Simulation summary

At the r2SCAN meta-GGA level, a (10-10)-oriented surface of LiYCu2P2 (P-3m1) (10.2 Å film) shows a mean NN distance of 2.377 angstrom, a film thickness (nucleus to nucleus) of 9.082 angstrom and a minimum interatomic distance of 2.190 angstrom.

According to r2SCAN+SOC, the neutral palladium vacancy (V_Pd) (site 2 of 2) in Pd3Cu3Sn2 (Pmm2) (32-atom cell, from the pure elements) (remark: doubtful: it includes the strain energy of another functional's geometry) has a defect formation energy of 1.02 eV.

At the DFT-LDA level, a (101)-oriented surface of Sc4Zr5 (I4/mmm) (8.1 Å film) (remark: doubtful: it includes the strain energy of another functional's geometry) shows a surface energy per unit area of 1.66 J/m².

At the r2SCAN+SOC level, a (110)-oriented surface of TlPS3 (Immm) (20.5 Å film) (remark: doubtful: it includes the strain energy of another functional's geometry) shows a surface energy per unit area of 0.07 J/m².

At the HSE06 hybrid DFT level, a (100)-oriented surface of Ti2Ag3 (P4/nmm) (10.0 Å film) (remark: doubtful: it includes the strain energy of another functional's geometry) shows a surface energy per unit area of 1.44 J/m².

At the DFT-LDA level, the neutral tin vacancy (V_Sn) in SnSi2Ge3 (Cc) (36-atom cell, from the pure elements) (remark: doubtful: it includes the strain energy of another functional's geometry) shows a defect formation energy of 2.92 eV.

At the DFT (PBEsol) level, a (100)-oriented surface of In2AlN2As (Imm2) (7.3 Å film) shows a computed smallest valence-to-conduction band gap at the same k-point of 0.907 eV.

According to MACE-MPA-0+D3(BJ) (machine-learned potential), nitrogen incorporated on the phosphorus sublattice (N_P) in Cd3PCl3 (Pm) (1 in 4) has a ΔE_sub of 1.12 eV.

According to HSEsol, a (110)-oriented surface of Ni4Si (I4/m) (15.3 Å film) has an average DOS within approximately ±0.2 eV of the Fermi level of 0.483 states/eV per atom.

According to rVV10, a free-standing 2D crystal of ZrOTe (P4/nmm) (1 layer) has a formation energy from the elements of -2.15 eV per atom.

According to DD-RSH-CAM, the neutral aluminum vacancy (V_Al) (site 1 of 3) in In2GaAl3As6 (P3m1) (36-atom cell) has a computed maximum gap around the Fermi energy of 0.347 eV, a computed HOMO-LUMO gap of 0.000 eV and a highest spin magnetic moment among all atomic sites of 0.076 μB.

According to HSE06 hybrid DFT, the neutral nitrogen vacancy (V_N) (next to 3 Hf and 3 Zr) in Hf6ZrC3N4 (C2/m) (42-atom cell) has an average DOS within approximately ±0.4 eV of the Fermi level of 0.182 states/eV per atom.

At the HISS+SOC level, the (11-20) surface of Cs4ZnAs2 (R-3m) (12.3 Å film) (remark: doubtful: it includes the strain energy of another functional's geometry) shows a surface energy per unit area of 0.21 J/m².

At the vdW-DF-C09 level, niobium incorporated on the hafnium sublattice (Nb_Hf) (site 2 of 3) in Hf3ZrTaS10 (P3m1) (1 in 9) shows an average DOS within approximately ±0.4 eV of the Fermi level of 0.282 states/eV per atom.

At the r2SCAN meta-GGA level, Lu substituting for Ba (8-fold site) in Ba3In2O6 (I4/mmm) (1 in 9) shows an a of 4.206 angstrom, a c of 21.00 angstrom, an average bond length at the dopant site (8 nearest neighbors) of 2.458 angstrom and a ΔV/V (per-atom volumes) of -3.108 %.

At the PET-OMAD-S (machine-learned potential) level, RuRhZnSn (F-43m) (remark: without LO-TO splitting) shows a highest phonon wavenumber at q = 0 (without LO–TO splitting) of 208 cm-1.